When monoclinic Mg2Si2P3Sb in C2, no. 5 is calculated with PBEsol+D3 (remark: doubtful: it includes the strain energy of another functional's geometry), the heat of formation is -0.32 eV per atom.
We ran MS1 on rhombohedral Ag8TeF6 in R-3, no. 148 (remark: doubtful: it includes the strain energy of another functional's geometry) and found that its heat of formation is -0.77 eV per atom.